Computed values

When CaMg2I6 (C2/m, No. 12) is calculated with r2SCAN shifted to the HSE06 gap + spin-orbit coupling, the onset of direct absorption at 1 per μm is 4.27 eV, the theoretical onset above band gap is 0.12 eV, the onset of direct absorption at 10 per μm is 5.00 eV, the direct absorption at 589 nm is 0.00 per μm and the efficiency of an ideal solar cell 0.5 μm thick by direct absorption is 0.0 %.
When tellurium dioxide (TeO2) (C2/c, No. 15) is calculated with r2SCAN+rVV10 shifted to the HSE06 gap, the onset of direct absorption at 1 per μm is 4.79 eV, the theoretical onset above band gap is 1.02 eV, the onset of direct absorption at 10 per μm is 4.81 eV, the direct absorption at 589 nm is 0.00 per μm and the efficiency of an ideal solar cell 0.5 μm thick by direct absorption is 0.0 %.
When Tl2Sr3I8 (C2/m, No. 12) is calculated with r2SCAN shifted to the HSE06 gap + spin-orbit coupling, the onset of direct absorption at 1 per μm is 3.83 eV, the theoretical onset above band gap is 0.04 eV, the onset of direct absorption at 10 per μm is 4.03 eV, the direct absorption at 589 nm is 0.00 per μm and the efficiency of an ideal solar cell 0.5 μm thick by direct absorption is 0.2 %.
When Ca3Co(SeO3)4 (I41/a) is calculated with r2SCAN+U shifted to the HSE06 gap, the onset of direct absorption at 1 per μm is 5.27 eV, the theoretical onset above band gap is 0.53 eV, the onset of direct absorption at 10 per μm is 6.00 eV, the direct absorption at 589 nm is 0.00 per μm and the efficiency of an ideal solar cell 0.5 μm thick by direct absorption is 0.0 %.
We ran r2SCAN+rVV10 shifted to the HSE06 gap on C6H16Cl2N12O (Cmc21, No. 36) and found that its onset of direct absorption at 1 per μm is 5.75 eV, its theoretical onset above band gap is 0.11 eV, its onset of direct absorption at 10 per μm is 5.85 eV, its direct absorption at 589 nm is 0.00 per μm and its efficiency of an ideal solar cell 0.5 μm thick by direct absorption is 0.0 %.
When SrNi2(AsO4)2·2H2O (C2/m) is calculated with r2SCAN+U shifted to the HSE06 gap, the onset of direct absorption at 1 per μm is 5.64 eV, the theoretical onset above band gap is 0.64 eV, the onset of direct absorption at 10 per μm is 6.28 eV, the direct absorption at 589 nm is 0.00 per μm and the efficiency of an ideal solar cell 0.5 μm thick by direct absorption is 0.0 %.
We ran r2SCAN+U shifted to the HSE06 gap on NiV2O4(SeO3)2 (P-1, No. 2) and found that its onset of direct absorption at 1 per μm is 3.44 eV, its theoretical onset above band gap is 0.22 eV, its onset of direct absorption at 10 per μm is 3.51 eV, its direct absorption at 589 nm is 0.00 per μm and its efficiency of an ideal solar cell 0.5 μm thick by direct absorption is 1.4 %.
We ran r2SCAN shifted to the HSE06 gap + spin-orbit coupling on Ba3CaPa2O9 (P-3m1, No. 164) and found that its onset of direct absorption at 1 per μm is 5.53 eV, its theoretical onset above band gap is 0.59 eV, its onset of direct absorption at 10 per μm is 6.27 eV, its direct absorption at 589 nm is 0.00 per μm and its efficiency of an ideal solar cell 0.5 μm thick by direct absorption is 0.0 %.